non-crystalline Al2O3 carrying 7.2 OH per nm² of surface, surface Al atom (bonded to 5 O, and to N of the adsorbate; 1.9 Å below the adsorbate-free surface's top heavy atom) beside intact adsorbed HNMe2, coverage 0.90 per nm² | r2SCAN+rVV10 (remark: one small patch, and a learned potential made the glass; the surface is metastable, as it has a lower form) | min. Al-O bond distance 1.83 Å | longest Al–O bond length 2.15 Å | distance from surface Al to the bonded N atom of the adsorbate 2.06 Å